DFT results

| compound | symmetry | case | theory | H2S dissociation barrier starting from the gas-phase molecule, with energies and relaxed structures from a machine-learned interatomic potential [eV] | activation energy for H2S* dissociation (ML potential energies and geometries) [eV] |
|---|---|---|---|---|---|
| PtPb4 | #125 | (001) facet | PET-MAD (on structures that it relaxed, not DFT) | 0.54 | 0.72 |